First-principles data

r²SCAN run on α-GaN, Li_Ga–Sn_Ga, charge -1 (remark: such values missed their lab check, which had only other elements) finished: ΔEB(Ga 2p) relative to the perfect crystal (initial state, mean of 2 atoms 3.5 Å from the defect centre) = -0.64 eV, Ga 2p EB(defective) − EB(pristine) in the initial-state picture for an atom 3.9 Å from the defect centre = -0.57 eV, ΔEB(Ga 2p) relative to the perfect crystal (initial state, mean of 2 atoms 4.1 Å from the defect centre) = -0.67 eV, ΔEB(Ga 2p) relative to the perfect crystal (initial state, mean of 2 atoms 4.5 Å from the defect centre) = -0.67 eV